DFT results

compound	space group	theory	compression modulus [GPa]
rhombohedral AgSe3Sn2Te	R-3m, #166	r2SCAN+rVV10	52
tetragonal Au2Ho5Sb	I4/mcm, #140	r²SCAN	73